compound  symmetry  method  remark  result
Cu₃H₂  R3̄c  linear response in PBEsol  -  electron-phonon interaction constant λ 0.85
LiNa₂K₃AsP₁₇  P1  hybrid DFT (HSE06)  -  atomic volume 26.4 Å^3/atom
Sn₂Sc₆O  P3̄m1  DFT (r2SCAN)  the magnetic order is undecided  net magnetic moment μ 0.54 μB per atom
MgGeAs2  I-42d  r2SCAN+rVV10  -  net magnetic moment μ 0.00 μB per atom